1. LaY9Sc2 (space group P4/mmm): r²SCAN n(La 5d) per atom summed over filled states 2.5, band center ε_5d − E_F of occupied La states -1.03 eV, n(La 4f) per atom summed over filled states 0.1, band center ε_4f − E_F of occupied La states -0.48 eV, n(Y 4d) per atom summed over filled states 2.1, band center ε_4d − E_F of occupied Y states -0.99 eV
2. LaY2RhAl3Si2 (space group Amm2): r²SCAN unscreened plasma energy of the conduction electrons 2.65 eV, lowest bare plasma energy over all polarisations 2.45 eV, lowest plasmon excitation energy 14.72 eV, opaque-surface solar absorptance α_sol 50 %, VLT (10 nm film) 19 %, hyperbolic bandwidth 0.00 eV
3. sodium hexachloroniobate (NaNbCl6) (space group P21/c): r2SCAN+rVV10 average Bader volume per Na atom 9.2 Å3, average Bader volume per Nb atom 10.8 Å3, average Bader volume per Cl atom 30.0 Å3
4. NaTa2Si2O8(PO4) (space group Cc): r²SCAN atomic volume 13.8 Å3/atom
5. Au2Cl3 (space group Fdd2): HSE theoretical VBM–CBM gap 1.06 eV
6. CsRbHfO3 (space group C2/c): r²SCAN density-of-states mass of conduction electrons 0.44 mₑ, effective density of states in the conduction band at room temperature 7.2e+18 cm^-3, energy separation to the next conduction band 1.17 eV, hole effective mass m_h* 3.2 mₑ, valence band DOS mass 5.3 mₑ, N_v at room temperature 3.1e+20 cm^-3
7. Co2Mn3Ti(PO4)6 (space group P1): r2SCAN+U average electron effective mass 1.30 mₑ
8. AgNiTe2 (space group R-3m): r²SCAN average partial charge on silver by Bader partitioning 0.20 e, average partial charge on nickel by Bader partitioning 0.20 e, average partial charge on tellurium by Bader partitioning -0.20 e